First-principles data

[DFT (r2SCAN)] Li5NBr2 (Immm): elastic stiffness constant C11 = 79.7 GPa, elastic stiffness constant C12 = 17.7 GPa, elastic stiffness constant C13 = 10.4 GPa, elastic stiffness constant C22 = 48.7 GPa, elastic stiffness constant C23 = 14.4 GPa, elastic stiffness constant C33 = 47.9 GPa